Compound  Space group  Case  Method  Remark  Energy relative to the P-3m1 ordering with 0% unlike pairs [meV atom⁻¹]
Ga2TeS  P-3m1  P-3m1 order with 17% unlike pairs  rev-vdW-DF2  -  -0.206
monoclinic TaPtSe4  No. 10  -  RPA@r²SCAN  doubtful: the cell's symmetry or starting geometry may have kept it from a lower structure  92.40
hexagonal ScTiPbN  No. 187  -  TM  doubtful: it includes the strain energy of another functional's geometry  13.88
hexagonal TiNbAlC  No. 187  -  WC  doubtful: it includes the strain energy of another functional's geometry  3.121